BaLa₂Zn₃ in P4/mmm, No. 123, (110) face, 10.7 Å thick film by r2SCAN+SOC (remark: doubtful: it includes the strain energy of another functional's geometry) → surface energy per unit area 0.66 J m-2